DFT results

- bare W(110), reaction C8H20NSi* + H2O → SiMe2(nBu)(NMe2) + OH* at a full inhibitor layer of butyl(dimethylamino)dimethylsilane (bound by SiMe2(nBu)(NMe2) → SiC8H20N* + ½ H2; 2.0 per nm²), 1.48 nm² cell, gas at 10 Pa: transition-state theory on rev-vdW-DF2//r²SCAN+rVV10 (remark: r2SCAN+rVV10 missed its lab check on layers' densities and losses; a higher saddle may lie on the way) Arrhenius activation energy of the reaction from the adsorbed state at 250 °C 0.57 eV, log10(k/s⁻¹) from the adsorbed state at 250 °C 6.0, decadic logarithm of the reverse reaction rate constant, k in s⁻¹, at 250 °C -1.6, lg of the reactive collision probability at the surface at 250 °C -9.0
- Cu (111), bare, reaction C5H9O2* → C5H9O* + O* at a full inhibitor layer of pivalic acid (bound by tBuCOOH → C5H9O2* + ½ H2; 3.4 per nm²), A = 1.48 nm² per cell: transition-state theory on rev-vdW-DF2//r²SCAN+rVV10 (remark: r2SCAN+rVV10 missed its lab check on layers' densities and losses; with estimated vibrations) Arrhenius parameter E_a for the forward rate constant at 250 °C 1.76 eV, log10 k_fwd (k_fwd in s⁻¹) at 250 °C -3.8, log10 of the forward turnover frequency in s⁻¹ at 250 °C, neglecting the reverse reaction -3.8
- a-HfO2 slab with 6.7 surface OH per nm², reaction [C2H2N3]* + HfCp(NMe2)3 → NMe2* + [C2H2N3]Hf(C5H5)(NMe2)2* (HfCp(NMe2)3 = (cyclopentadienyl)tris(dimethylamido)hafnium) at a full inhibitor layer of 1,2,4-triazole (bound by triazole + OH* → C2H2N3* + H2O; 4.2 per nm²), less one molecule per cell,, A = 1.19 nm² per cell: rev-vdW-DF2//r²SCAN+rVV10 (remark: not checked against measurements; an unconfirmed saddle; one patch of a glass that a learned potential made) transition-state energy relative to the separated reactants 0.68 eV, activation barrier from the adsorbed state 1.55 eV
- methylated amorphous SiO2 as a model for SiOCH, with 2.8 Si–CH3 nm⁻² and 1.4 OH nm⁻², hydridodimethylaluminium adsorbed on a full inhibitor layer of (dimethylamino)trimethylsilane (bound by SiMe3(NMe2) + H* → SiC3H9* + C2H7N; 0.7 per nm²), A = 1.45 nm² per cell: transition-state theory on ωB97M-V//r²SCAN+rVV10 (remark: not checked against measurements; one patch of a glass that a learned potential made; the slab may have a lower form; with estimated vibrations) Arrhenius E_a for molecular desorption at 250 °C 0.86 eV, lg(k_des/s⁻¹), molecular desorption, T = 150 °C 8.7, lg(k_des/s⁻¹), molecular desorption, T = 250 °C 10.7, lg(k_des/s⁻¹), molecular desorption, T = 350 °C 12.0